Calculated properties

NiCo2S4 (space group Fd-3m); DFT-PBE; N(E) within ~0.4 eV of E_F 0.540 states/eV per atom
Mn3AlC (space group Pm-3m, No. 221), B_C, B doping level: 25%; DFT-PBE; N(E) within ~0.4 eV of E_F 0.840 states/eV per atom; spin polarization P close to the Fermi level -31.27 %; total magnetization of the cell 16.17 Bohr magnetons; largest local spin magnetic moment μ_spin 1.309 Bohr magnetons
AgPb (space group Pm-3m, No. 221); DFT (r2SCAN); N(E) within ~0.4 eV of E_F 0.323 states/eV per atom; alloy formation energy referenced to the Im-3m phases of lead and silver 87.98 meV atom⁻¹
RuCo6 (space group C2/m, No. 12), Al_Co (next to 10 Co and 2 Ru), Al doping level: 8.33%; DFT-PBEsol; N(E) within ~0.4 eV of E_F 1.383 states/eV per atom; spin polarization P close to the Fermi level -21.72 %; total magnetization of the cell 14.29 Bohr magnetons; largest local spin magnetic moment μ_spin 1.503 Bohr magnetons
Zr2TaC2N (space group I4/mmm, No. 139), Sn_Zr, substitution level 1/10; DFT (r2SCAN); N(E) within ~0.4 eV of E_F 0.267 states/eV per atom
DyCoSi (space group Pnma, No. 62); DFT-PBE; N(E) within ~0.4 eV of E_F 1.808 states/eV per atom; spin polarization P close to the Fermi level -65.47 %; largest local spin magnetic moment μ_spin 4.774 Bohr magnetons
TiHfCN (space group R3m, No. 160), neutral v_N, simulation box of 28 atoms; DFT-PBE; N(E) within ~0.4 eV of E_F 0.270 states/eV per atom
Li6CuAl (space group P-6m2, No. 187), Ag_Li (site 1 of 2), Ag doping level: 8.33%; DFT-PBEsol; N(E) within ~0.4 eV of E_F 0.364 states/eV per atom
Cu2Sb (space group P4/nmm, No. 129), Sn_Sb, substitution level 1/8; DFT-PBEsol; N(E) within ~0.4 eV of E_F 0.289 states/eV per atom
Pd2GeSi (space group Pmc21); RPBE; N(E) within ~0.4 eV of E_F 0.308 states/eV per atom
tr6-CaSi2, neutral v_Si (site 1 of 2), simulation box of 24 atoms; DFT-PBEsol; N(E) within ~0.4 eV of E_F 0.264 states/eV per atom
HfZr3Ga2 (space group Fmm2, No. 42); DFT (LDA); N(E) within ~0.4 eV of E_F 0.993 states/eV per atom